First-principles data

Q: What does RPBE//rev-vdW-DF2 give for CH3CCH2(ads) → CH3CCH(ads) + H(ads) on Si-terminated C54-phase TiSi2(111) (remark: not checked against measurements)?
A: The reaction energy for separately adsorbed reactants and products is -0.04 eV.

Q: What does HISS give for the O-site N dopant in amorphous InGaZnO (In/Ga/Zn = 1/1/4) (oxygen position formerly bound to four zinc atoms at 1.94, 1.99, 2.01 and 2.02 Å, Fermi level at the bottom of the conduction band, relative to half a molecule each of N2 and O2) (remark: a learned potential made the glass; not checked against measurements, and a related check on crystals missed; a single hole may be bound too weakly; one site in one model; may include the glass's own relaxation)?
A: The formation energy of the defect in the 0 charge state is 4.70 eV.

Task: estimate the r2SCAN+rVV10 result for a free-standing (110) film of 8 cation layers cut from monoclinic (P21/c) ZrO2 (with 3 H2O taken up on each face per 39 Å² cell) (remark: not checked against measurements).
Answer: average bond length of surface OH bridging 3 metal atoms 2.29 Å, average Bader charge on surface OH groups coordinated to 3 metal atoms -0.70 e, mean metal–ligand bond length of surface H2O species attached to 1 metal centre 2.22 Å and net Bader charge averaged over surface H2O units each bonded to 1 metal ion -0.02 e

Task: estimate the rev-vdW-DF2 result for the band of the Si-Si stretch of Si bonded to three C and Si (mixed with the motion of the slab's own bonds; one mode per cell) at the reacting site after the step Si-H* + SiMe3Cl → Si-SiMe3* + HCl on H-saturated Si(100)-2×1 (two H per dimer, one on each Si) (cell area 1.2 nm²) (remark: not checked against measurements; the product may have lower forms; less sure, as it couples to atoms that were held).
Answer: integrated IR absorption intensity per cell, polarised along the surface normal 0.2 km/mol